{"compound": "Zn₆SSe₂Te₃", "space_group": "Pmm2, #25", "method": "r²SCAN", "remark": "without LO-TO splitting", "highest optical phonon frequency at Γ [cm-1]": 289}